Formula & Symmetry & Theory & Result \\
\hline
Ce2Rh3Ge5 & Ibam & DFT-r2SCAN & resistivity times mean free path along worst axis 42.2 ×10⁻¹⁶ Ω m²; spin polarisation of current 2 % \\
Ag2TeSe2 & C2/m & r2SCAN+rVV10 & resistivity times mean free path along worst axis 71.5 ×10⁻¹⁶ Ω m² \\
HfPd4Au3 & P4/mmm & DFT-r2SCAN & resistivity times mean free path along worst axis 36.0 ×10⁻¹⁶ Ω m² \\
In2Bi3 & P1 & r2SCAN+rVV10 & resistivity times mean free path along worst axis 25.9 ×10⁻¹⁶ Ω m² \\
CaNi3AgB & P6/mmm & DFT-r2SCAN & resistivity times mean free path along worst axis 28.7 ×10⁻¹⁶ Ω m² \\
LuZrSb & I4/mmm & DFT-r2SCAN & resistivity times mean free path along worst axis 21.9 ×10⁻¹⁶ Ω m²; spin polarisation of current 7 % \\
Sr2Rh3CuZn4 & P-4m2 & DFT-r2SCAN & resistivity times mean free path along worst axis 21.7 ×10⁻¹⁶ Ω m² \\
NiTeSe4 & C2/m & r2SCAN+rVV10 & resistivity times mean free path along worst axis 42.2 ×10⁻¹⁶ Ω m²; spin polarisation of current 44 % \\
CaMgAg & C2/m & DFT-r2SCAN & resistivity times mean free path along worst axis 19.2 ×10⁻¹⁶ Ω m² \\
ordered Hf0.25Zr0.75W2 & R3m & DFT-r2SCAN & resistivity times mean free path along worst axis 16.7 ×10⁻¹⁶ Ω m² \\
Pt5Sb2 & Cmcm & DFT-r2SCAN & resistivity times mean free path along worst axis 28.9 ×10⁻¹⁶ Ω m² \\
ordered Zr0.5Ti0.5As & P6_3mc & DFT-r2SCAN & resistivity times mean free path along worst axis 36.3 ×10⁻¹⁶ Ω m² \\